Calculations on Fe2CoSi2 in C2/m with DFT-r2SCAN yield an E_f of -0.29 eV atom⁻¹.
Calculations on mercury(I) oxide in P2/c with r2SCAN+rVV10 yield a calculated density of 12.50 g cm⁻³, a decomposition energy ΔEd (compound minus competing phases) of 21 meV/atom, a cohesive energy of 1.72 eV atom⁻¹ and a D(EF) of 0.02 per eV per atom.
With DD-r2SCANH with spin-orbit coupling, we obtain for ZnSO4 in P-43n an Eg^dir − Eg (DD-r2SCANH) of 0.00 eV.
With DFT-r2SCAN, we obtain for CaCu3Fe4O12 in Im-3 an E_f of -1.46 eV atom⁻¹.
With DFT-PBE, we obtain for 12R-Ba4CeMn3O12 a calculated density of 6.11 g cm⁻³, a decomposition energy ΔEd (compound minus competing phases) of -4 meV/atom and a cohesive energy of 5.59 eV atom⁻¹.
With DFT-PBE, we obtain for Na2AuSb in Cmcm a net magnetic moment μ of 0.00 Bohr magnetons per atom.
Calculations on Ti2N2IBr in Pmmn with rev-vdW-DF2 yield a calculated band gap of 0.00 eV.
Calculations on cobalt trifluoride in R-3c (treated as non-magnetic) with r2SCAN+U yield an E_f of -2.02 eV atom⁻¹. Experimentally, CoF3 (hexagonal, R-3c) has a formation enthalpy of -789.9 kJ/mol (298 K).
Calculations on Rb2LiFeCl6 in Fm-3m with r2SCAN+U+rVV10 yield a calculated band gap of 2.15 eV.
With r2SCAN+rVV10, we obtain for tantalum oxynitride in I4_1md a net magnetic moment μ of 0.00 Bohr magnetons per atom.
With DFT-r2SCAN, we obtain for YCrSe3 in Pnma a net magnetic moment μ of 0.60 Bohr magnetons per atom.
With DFT-r2SCAN, we obtain for Li2InGaS4 in Pc a volume of 21.5 A^3/atom.
Calculations on chalcopyrite beryllium silicon nitride with DFT-r2SCAN yield an electronic dielectric permittivity εel (r2SCAN meta-GGA) of 4.28.
Calculations on Ba2Mg3CdSb4 in C222 with r2SCAN+rVV10 yield a volume of 30.5 A^3/atom.
With r2SCAN+rVV10, we obtain for cervantite (antimony tetroxide) an E_f of -1.57 eV atom⁻¹. As measured, it has a formation enthalpy of -214 kcal/mol for Sb2O4, or -1.55 eV/atom (orthorhombic, 298 K).
With DFT-HSE06, we obtain for barium germanate in Cmc2_1 a net magnetic moment μ of 0.00 Bohr magnetons per atom.
With DFT-r2SCAN, we obtain for MoOsIr in Ama2 a first-stage gravimetric Fe uptake capacity of 11.7 %.
Calculations on Ba2FeSbO6 in Cmmm with PBE+U yield a volume of 13.8 A^3/atom.
With DFT-HSE06, we obtain for indium selenide bromide in R3m a calculated band gap of 2.34 eV.
With DFT-r2SCAN, we obtain for CaMgH4 in Cmc2_1 a calculated minimum direct band gap of 3.60 eV.
With r2SCAN+rVV10, we obtain for Li6AsTeI in Cmcm a net magnetic moment μ of 0.00 Bohr magnetons per atom.
With r2SCAN+rVV10, we obtain for CsZnAsO4 in Pna2_1 an E_f of -1.77 eV atom⁻¹.
With DFT-HSE06, we obtain for lithium orthotantalate in Pnma a net magnetic moment μ of 0.00 Bohr magnetons per atom.
With DFT-HSE06, we obtain for NaBeP in P4/nmm a volume of 15.7 A^3/atom.
Calculations on TlAuTe in P2_13 with r2SCAN+rVV10 yield a volume of 29.9 A^3/atom.
Calculations on CoAsO4 in P3_121 with DFT-HSE06 yield a net magnetic moment μ of 0.22 Bohr magnetons per atom.
Calculations on Sm3Pd3Sb4 in I-43d with DFT-r2SCAN yield a volume of 23.9 A^3/atom.
With DFT-r2SCAN, we obtain for YPt2Al in Fm-3m an E_f of -1.04 eV atom⁻¹.
Calculations on BaSbO2(OH)3 in P-1 with r2SCAN+rVV10 yield an incompressibility of 54 GPa.
With r2SCAN+rVV10, we obtain for Bi4Te3Se3 in P-3m1 an E_f of -0.36 eV atom⁻¹.
With DFT-r2SCAN, we obtain for RuTaO4 in Cmmm a calculated density of 8.47 g cm⁻³, a decomposition energy ΔEd (compound minus competing phases) of 114 meV/atom, a cohesive energy of 6.41 eV atom⁻¹ and a D(EF) of 0.28 per eV per atom.
With DFT-PBE, we obtain for Mg2TaVIr4 in R-3m an E_f of -0.46 eV atom⁻¹.